[DFT-PBEsol] cubic perovskite KGeI₃: softest optical mode frequency at q = 0 (negative if unstable) = -26.81 1/cm
[GFN1-xTB (tight binding)] anatase TiO₂ (I4₁/amd), +1.5% shear, axes [100] and [001]: softest optical mode frequency at q = 0 (negative if unstable) = -92.93 1/cm
[r2SCAN+D3(BJ)-ATM] Mo4Se5Te3 (Pm), -1.5% biaxial strain in the (001) plane: softest optical mode frequency at q = 0 (negative if unstable) = 22.25 1/cm
[DFT (r2SCAN)] GeSiO₄ (Cmmm), +2.25% shear, axes [001] and [100]: softest optical mode frequency at q = 0 (negative if unstable) = 194.4 1/cm
[PET-MAD-S 1.6+D3(BJ) (machine-learned potential)] CaCdF₂I₂ (R3̄m): softest optical mode frequency at q = 0 (negative if unstable) = -72.87 1/cm
[MACE-MPA-0 (machine-learned potential)] Ge₂BiSb₃Te₈ (C222): softest optical mode frequency at q = 0 (negative if unstable) = -87.29 1/cm
[SevenNet-0 (machine-learned potential)] Mg₃CdO₄ (Pm3̄m), constrained to the Mg₃ZnO₄ lattice: softest optical mode frequency at q = 0 (negative if unstable) = 68.33 1/cm
[Stillinger-Weber (force field)] HgZnSSe (P3m1): softest optical mode frequency at q = 0 (negative if unstable) = 68.90 1/cm
[DFT (LDA)] TaC (P6₃/mmc): softest optical mode frequency at q = 0 (negative if unstable) = 179.2 1/cm
[PET-OMat-S (machine-learned potential)] RuAl2 (I4/mmm), at 20 GPa: softest optical mode frequency at q = 0 (negative if unstable) = 294.8 1/cm
[rev-vdW-DF2] SSeI₄ (Cmmm), under an applied pressure of 0.5 GPa: softest optical mode frequency at q = 0 (negative if unstable) = -157.4 1/cm
[GFN1-xTB (tight binding)] Al₄Ga₄P₅As₃ (Cm): softest optical mode frequency at q = 0 (negative if unstable) = 54.02 1/cm
[PET-OMAD-S (machine-learned potential)] In₅AlSb₄As₂ (Cm): softest optical mode frequency at q = 0 (negative if unstable) = 33.39 1/cm
[CHGNet 0.3.0 (machine-learned potential)] Sr3HfVO7 (I4mm): softest optical mode frequency at q = 0 (negative if unstable) = 67.40 1/cm
[PET-OMat-S+D3(BJ) (machine-learned potential)] TaTi2VO8 (Cm): softest optical mode frequency at q = 0 (negative if unstable) = 95.71 1/cm
[PBE+D3(BJ)-ATM] LiScS2 (R-3m), -1% biaxial strain in the (0001) plane: softest optical mode frequency at q = 0 (negative if unstable) = 203.4 1/cm
[SevenNet-l3i5+D3(BJ) (machine-learned potential)] Hf₂Zr₃O₁₀ (R3̄m): softest optical mode frequency at q = 0 (negative if unstable) = 65.03 1/cm
[DFT-PBEsol] K2GeF6 (P-3m1), -1.5% uniaxial strain along [0001]: softest optical mode frequency at q = 0 (negative if unstable) = 72.57 1/cm, average high-frequency dielectric constant = 2.114, n_avg (long-wavelength limit, mean over directions) = 1.454, birefringence (ne − no) = -0.015; vs experiment: unstrained K2GeF6 (P-3m1): refractive index = 1.383 (at 589 nm, middle principal value)
[MACE-MPA-0 (machine-learned potential)] wurtzite CdTe (P63mc): softest optical mode frequency at q = 0 (negative if unstable) = 27.41 1/cm
[PET-OMat-S (machine-learned potential)] Hf₆CoNi₃Si₆ (Cm): softest optical mode frequency at q = 0 (negative if unstable) = 68.65 1/cm
[CHGNet 0.3.0 (machine-learned potential)] Cd₂AsCl (P3m1), (0001) plane strained biaxially by -3.6%, remaining dimensions unchanged: softest optical mode frequency at q = 0 (negative if unstable) = 25.26 1/cm
[MACE-MPA-0 (machine-learned potential)] Zn₄ZrP₂As₂ (P4/mmm): softest optical mode frequency at q = 0 (negative if unstable) = 27.33 1/cm
[DFT (r2SCAN)] fluorite-type CoSi₂, -0.5% (111) biaxial strain: softest optical mode frequency at q = 0 (negative if unstable) = 341.3 1/cm
[DFT-PBE] InBN₂ (P4̄m2), +0.5% [110] uniaxial strain: softest optical mode frequency at q = 0 (negative if unstable) = 238.6 1/cm
[PET-MAD-S 1.6 (machine-learned potential)] alpha-GeTe (R3m), +1.5% [112̄0] uniaxial strain: softest optical mode frequency at q = 0 (negative if unstable) = 101.1 1/cm
[rev-vdW-DF2] Te-I, -0.8% (0001) biaxial strain: softest optical mode frequency at q = 0 (negative if unstable) = 80.15 1/cm
[PET-OMAD-S (machine-learned potential)] SiC (R3̄m): softest optical mode frequency at q = 0 (negative if unstable) = 163.2 1/cm
[PET-OMat-S (machine-learned potential)] RuCoGa2 (P4/mmm): softest optical mode frequency at q = 0 (negative if unstable) = 129.7 1/cm
[DFT-PBEsol] GeSi₂ (P3̄m1): softest optical mode frequency at q = 0 (negative if unstable) = 71.28 1/cm
[GFN1-xTB (tight binding)] Sn2GeSi (P3m1): softest optical mode frequency at q = 0 (negative if unstable) = 25.65 1/cm
[DFT (LDA)] γ-CuBr (F-43m), +1.6% uniaxial strain along [110] (remark: doubtful: the cell may not be fully relaxed): softest optical mode frequency at q = 0 (negative if unstable) = 158.1 1/cm
[DFT (r2SCAN)] YGa₂N₃ (P3m1): softest optical mode frequency at q = 0 (negative if unstable) = 64.95 1/cm, average high-frequency dielectric constant = 6.480, n_avg (long-wavelength limit, mean over directions) = 2.546